DFT results

Calculations on ZrVSi2 (space group P2_1/m, No. 11) with RPBE (remark: doubtful: it includes the strain energy of another functional's geometry) yield a ΔHf of -0.55 eV per atom.
With SevenNet-l3i5+D3(BJ) (machine-learned potential), we obtain for K3Cl2I (space group P-6m2, No. 187) a ΔHf of -1.96 eV per atom.
Calculations on BaPbZrSnO6 (space group Pmmm) with PBE (remark: doubtful: it includes the strain energy of another functional's geometry) yield a ΔHf of -2.27 eV per atom.
Calculations on K2TaNbO6 (space group P4/mmm, No. 123) with PBEsol yield a ΔHf of -2.68 eV per atom.
Calculations on Cd2SeTe (space group P-4m2, No. 115) with PBEsol yield a ΔHf of -0.45 eV per atom.
With PBE, we obtain for PdNiSi2 (space group P4mm, No. 99) a ΔHf of -0.42 eV per atom.
With LDA, we obtain for Al3B5N8 (space group Pm, No. 6) a ΔHf of -1.15 eV per atom.
Calculations on VCu6Sn6 (space group Cmmm, No. 65) with PBE yield a ΔHf of 0.13 eV per atom.
Calculations on PtTe (space group R-3m) with PBE (remark: doubtful: it includes the strain energy of another functional's geometry) yield a ΔHf of -0.32 eV per atom.
Calculations on AgZnCrF6 (space group P4_2nm, No. 102) with PBE+U yield a ΔHf of -2.46 eV per atom.
Calculations on PbGe2Se3 (space group Immm, No. 71) with r²SCAN yield a ΔHf of -0.28 eV per atom.
Calculations on Sr2HfSnO6 (space group P4/mmm, No. 123) with LDA yield a ΔHf of -3.20 eV per atom.